Calculated properties

We ran r2SCAN+rVV10 on the (0001) surface of SnTa2Se4 (space group R-3m) and found that its E_vac − EF is 5.46 eV.
When KGa5SnP6(11-20) (space group #156) is calculated with r²SCAN, the E_vac − EF is 4.59 eV.